DFT results

## a-HfO2 with a surface OH coverage of 6.7 per nm², B2H6 adsorbed, 1.19 nm² supercell
transition-state theory on HSE06-D3(BJ)//r2SCAN+rVV10 results
remark: not checked against measurements; one patch of a glass that a learned potential made
activation energy for molecular desorption from the Arrhenius equation at 250 °C: 0.53 eV
150 °C rate constant for desorption as the intact molecule, as log10(k/s⁻¹): 8.9
250 °C rate constant for desorption as the intact molecule, as log10(k/s⁻¹): 10.2
350 °C rate constant for desorption as the intact molecule, as log10(k/s⁻¹): 11.0
450 °C rate constant for desorption as the intact molecule, as log10(k/s⁻¹): 11.5

## α-cristobalite SiO2(101) surface with a single-silanol density of 4.9 nm⁻², reaction Ru(tmm)(CO)3 → Ru(tmm)(CO)2* + CO (Ru(tmm)(CO)3 = tricarbonyl(trimethylenemethane)ruthenium) at a full inhibitor layer of (dimethylamino)trimethylsilane (bound by SiMe3(NMe2) + H* → SiC3H9* + C2H7N; 2.5 per nm²), 1.63 nm² supercell
rev-vdW-DF2//r2SCAN+rVV10 results
remark: not checked against measurements
ETS − E(separated reactants): 2.35 eV
activation energy from the adsorbed state: 2.75 eV
shift of the transition-state energy by the inhibitor, inhibited less uninhibited surface, each at its best site: 1.15 eV
reaction energy before product desorption, relative to the separated reactants: 1.94 eV
overall energy change of reaction from isolated reactants to isolated products: 1.99 eV

## clean TiN (100) facet, reaction MoCl5 → MoCl4* + Cl* at a full inhibitor layer of benzoic acid (bound by PhCOOH → C7H5O2* + ½ H2; 5.6 per nm²), 1.78 nm² supercell
optB88-vdW//r2SCAN+rVV10 results
remark: not checked against measurements; a surface atom is drawn up, over an unknown barrier; from a constrained structure, not a true saddle
ETS − E(separated reactants): 4.25 eV
shift of the transition-state energy by the inhibitor, inhibited less uninhibited surface, each at its best site: 9.32 eV

## clean ruthenium (0001) surface, tris(acetylacetonato)ruthenium adsorbed on a full inhibitor layer of butanethiol (bound by BuSH → C4H9S* + ½ H2; 5.7 per nm²), 1.57 nm² supercell
r2SCAN+rVV10 results
nearest-neighbor distance from the molecule's O to inhibitor H: 2.40 Å
vertical position of the precursor's Ru atom relative to the topmost non-hydrogen atom of the unperturbed layer, positive above: 3.9 Å
total Bader charge of the adsorbed molecule: -0.16 e

## bare W(110), reaction Zr(NMe2)4 → Zr(NMe2)3* + NMe2* (Zr(NMe2)4 = tetrakis(dimethylamido)zirconium) at a full inhibitor layer of butanethiol (bound by BuSH → C4H9S* + ½ H2; 6.1 per nm²), less one molecule per cell,, 1.48 nm² cell
rev-vdW-DF2//r2SCAN+rVV10 results
remark: not checked against measurements; a surface atom is drawn up, over an unknown barrier; from a constrained structure, not a true saddle; the reference layer relaxed to a lower form
ETS − E(separated reactants): 5.14 eV
activation energy from the adsorbed state: 5.72 eV
shift of the transition-state energy by the inhibitor, inhibited less uninhibited surface, each at its best site: 8.30 eV

## clean copper (111) surface, (tert-butylimido)tris(dimethylamido)tantalum adsorbed, 1.48 nm² supercell
RPBE//r2SCAN+rVV10 results
remark: not checked against measurements
molecular ΔE_ads (negative for binding): 1.54 eV